Computed values

* monoclinic CuSiF6·4H2O in #14: hybrid DFT (HSE06) sizes of the largest moments within atomic spheres (Cu) 0.80 μB
* rhombohedral GaCuF6 in #148: r2SCAN shifted to the HSE06 gap refractive index at 589 nm (across c) 1.73, refractive index at 589 nm (along c) 1.76
* tetragonal Zr2Y2O5S2 in #139: r2SCAN shifted to the HSE06 gap onset of direct absorption at 1 per μm 4.07 eV, calculated onset above band gap 0.68 eV, onset of direct absorption at 10 per μm 4.84 eV, direct absorption at 589 nm 0.00 per μm, efficiency of an ideal solar cell 0.5 μm thick by direct absorption 1.0 %
* olivine FePO4 in Pnma: hybrid DFT (HSE06) calculated band gap 3.85 eV
* tetragonal AlSc5 in #123: DFT (r2SCAN) plasma frequency 2.24 eV, rms Fermi velocity 2.81 ×10⁵ m/s, resistivity times mean free path 29.5 ×10⁻¹⁶ Ω m², lowest plasma frequency 1.03 eV, highest plasma frequency 2.64 eV, resistivity times mean free path along best axis 21.6 ×10⁻¹⁶ Ω m²
* monoclinic Bi2Pd3Sr in #12: DFT (r2SCAN) permittivity at 633 nm (ε1) -1.5, permittivity at 633 nm (ε2) 13
* hexagonal Co5Mn in #189: DFT (r2SCAN) reflectance (450 nm) 62 %, reflectance (550 nm) 66 %, reflectance (633 nm) 66 %, reflectance (650 nm) 65 %
* tetragonal ZnPdSrSb2 in #129: DFT (r2SCAN) interband ε2 (0.5 eV) 32, interband ε2 (0.75 eV) 16, interband ε2 (1 eV) 11, interband ε2 (1.25 eV) 8.4, interband ε2 (1.5 eV) 10, interband ε2 (2 eV) 11
* La4PtSn3 in Pmm2: DFT (r2SCAN) elastic constant (C11) 83.6 GPa, elastic constant (C12) 49.0 GPa, elastic constant (C13) 43.8 GPa, elastic constant (C22) 94.8 GPa, elastic constant (C23) 44.4 GPa, elastic constant (C33) 99.0 GPa
* Na2Cu(CO3)(PO4) in P21/m: DFT (r2SCAN) magnetic moment 0.00 μB/atom
* cubic Pu3CaK4O12 in #229: DFT (r2SCAN) electron density of states mass 9.6 m_e, effective density of conduction states at 300 K 7.5e+20 per cm³, distance to the next conduction band of its spin 0.00 eV, distance to the conduction bottom of the other spin 1.06 eV, hole mass 1.3 m_e, hole density of states mass 1.2 m_e
* orthorhombic SnLa in #65: DFT (r2SCAN) width of hyperbolic range 0.00 eV, mean interband ε2 from 800 to 2500 nm 32